1. Ba3SrLa2O6 (C2): TM (remark: doubtful: it includes the strain energy of another functional's geometry) energy of mixing from Ba2LaO3 and Sr2LaO3 in the Immm structure 5.710 meV/atom